Calculated properties

DFT (PBEsol) predicts that NaRhSe₂ (R3m) has an E_f of -0.63 eV per atom. PET-OMat-S (machine-learned potential) predicts that Mg₃ZnGe₄As₈ (P1) has an E_f of -0.23 eV per atom. SOGGA gives Ge₇C (Amm2) an E_f of 0.32 eV per atom. r2SCAN+D3(BJ) gives BiIn3S2Te4 (R3m) an E_f of -0.41 eV per atom. HSE06 hybrid DFT gives Zr4CoPd (P4/mmm) an E_f of -0.44 eV per atom. r2SCAN meta-GGA predicts that TiTaAl (P6₃/mmc) has an E_f of -0.35 eV per atom. rMS-RPBEl predicts that BaCaCu (I4mm) has an E_f of 0.06 eV per atom. DFT (PBEsol) gives Pd₄AuSn (C2) an E_f of -0.35 eV per atom. DFT (PBEsol) predicts that ZnY₂O₄ (Cmcm) has an E_f of -2.76 eV per atom. PET-OMAD-S (machine-learned potential) gives WMo₃C₄ (P6̄m2) an E_f of -0.23 eV per atom. r2SCAN meta-GGA gives Hf₂RhZn (Fm3̄m) an E_f of -0.48 eV per atom. optB88-vdW predicts that RbCdSbBr₂Cl₄ (C2) (remark: doubtful: it includes the strain energy of another functional's geometry) has an E_f of -1.35 eV per atom. HSE06 hybrid DFT gives CdNbCu₄ (F4̄3m) an E_f of 0.17 eV per atom. HSE06 hybrid DFT predicts that CaGaIn₅ (P4/mmm) (remark: doubtful: it includes the strain energy of another functional's geometry) has an E_f of -0.16 eV per atom. DFT (PBEsol) gives Al₄AsSb₃ (P4̄m2) an E_f of -0.17 eV per atom. AM05 predicts that WNbFe (Imma) (remark: doubtful: it includes the strain energy of another functional's geometry) has an E_f of 0.24 eV per atom. HSE06 hybrid DFT predicts that Ti₄WIn₃ (P4/mmm) (remark: doubtful: it includes the strain energy of another functional's geometry) has an E_f of -0.16 eV per atom. rSCAN predicts that Na₂LiTaS₄ (P4̄2m) (remark: doubtful: it includes the strain energy of another functional's geometry) has an E_f of -1.33 eV per atom. r2SCAN meta-GGA predicts that HfTa₂W₃ (P3̄m1) has an E_f of 0.05 eV per atom. vdW-DF-cx gives CaFe₂SiP (I4mm) an E_f of -0.73 eV per atom. MS0 predicts that CaNbP₂ (R3̄m) (remark: doubtful: it includes the strain energy of another functional's geometry) has an E_f of -0.92 eV per atom. HSE06 hybrid DFT predicts that Cu₂GaAlS₃Se (P1) has an E_f of -0.82 eV per atom. rev-vdW-DF2 predicts that ZnHfO₃ (R3c) (remark: doubtful: it includes the strain energy of another functional's geometry) has an E_f of -2.84 eV per atom. r2SCAN meta-GGA gives Cs2MgPbS4 (I-42m) an E_f of -1.09 eV per atom. PET-OMat-S (machine-learned potential) predicts that TaWNb2C4 (Pmm2) has an E_f of -0.20 eV per atom. DFT-LDA gives SrPbAlTaO₆ (F4̄3m) (remark: doubtful: it includes the strain energy of another functional's geometry) an E_f of -3.11 eV per atom. PET-OMAD-S (machine-learned potential) predicts that GaScAl₂N₄ (Cm) has an E_f of -1.20 eV per atom. HSE06 hybrid DFT predicts that YRu₂GeP (I4mm) (remark: doubtful: it includes the strain energy of another functional's geometry) has an E_f of -1.09 eV per atom. optPBE-vdW gives ZrNi₂P₂ (I4/mmm) an E_f of -0.80 eV per atom. MACE-MPA-0+D3(BJ) (machine-learned potential) predicts that Ca₂Bi₂AlBO₈ (Cm) has an E_f of -2.43 eV per atom. TPSS predicts that Mg3Au2Ag3 (P-62m) (remark: doubtful: it includes the strain energy of another functional's geometry) has an E_f of -0.30 eV per atom. r2SCAN meta-GGA gives CsMg₂Cd₂Bi₃ (P4mm) an E_f of -0.35 eV per atom.